DFT results

* TaMoSe4, free-standing 2D crystal: r2SCAN (remark: doubtful) density of states within about 0.4 eV of the Fermi level 0.457 states/eV per atom
* YCI, Y_I^× in a sheet, 24-atom cell: PBE density of states within about 0.4 eV of the Fermi level 0.387 states/eV per atom
* trigonal SnGeSe4 in P-3m1, #164, Sn_Se^× (next to 3 Sn), 24-atom cell: PBE+D3(BJ) density of states within about 0.4 eV of the Fermi level 0.360 states/eV per atom
* tetragonal WMoGeSi3 in P4mm, #99, Zn_Si (next to 4 Ge, 4 Mo, 1 Si and 1 W), under +2% of biaxial strain in the (001) plane, 16.7% Zn: PBE density of states within about 0.4 eV of the Fermi level 0.372 states/eV per atom
* rhombohedral Si2CGe in R3m, #160, P_Ge, 14.3% P: GFN1-xTB (tight binding) density of states within about 0.4 eV of the Fermi level 0.237 states/eV per atom
* cubic Nb3As in Pm-3n, #223, Ge_As, 25% Ge: TPSS density of states within about 0.4 eV of the Fermi level 0.840 states/eV per atom
* tetragonal SrAl4 in I4/mmm, #139, Zr_Sr, 1 in 5: PBEsol density of states within about 0.4 eV of the Fermi level 0.439 states/eV per atom
* R8 Ge in R-3, neutral C interstitial, 32-atom cell: PBE density of states within about 0.4 eV of the Fermi level 0.199 states/eV per atom
* orthorhombic HfZrAl in Ima2, #46, Hf_Zr^×, 24-atom cell: LDA density of states within about 0.4 eV of the Fermi level 1.001 states/eV per atom
* trigonal TaNbC in P3m1, #156, W_Nb, 1 in 9: r2SCAN density of states within about 0.4 eV of the Fermi level 0.315 states/eV per atom
* trigonal In2GaS4 in P3m1, #156, V_S^× (next to 3 In), 28-atom cell: r2SCAN+D3(BJ) density of states within about 0.4 eV of the Fermi level 0.258 states/eV per atom
* orthorhombic HfZrMo2Si2 in Pmc2_1, #26, O_i^×, 24-atom cell: LAK density of states within about 0.4 eV of the Fermi level 0.396 states/eV per atom
* La4Sn2Pb in I-42d: PBEsol density of states within about 0.4 eV of the Fermi level 0.697 states/eV per atom, energy of mixing from La4Pb3 and La4Sn3 in the I-43d structure -0.153 meV/atom
* anti-CdI2-type ditantalum carbide, vanadium dopant on a Ta site, 1 in 18: PBE density of states within about 0.4 eV of the Fermi level 0.293 states/eV per atom
* cubic Si4Ge3C in P-43m, #215, C_i^×, 32-atom cell: PW91 density of states within about 0.4 eV of the Fermi level 0.208 states/eV per atom
* Sn2Ge2Se7O, sheet: PBEsol density of states within about 0.4 eV of the Fermi level 0.197 states/eV per atom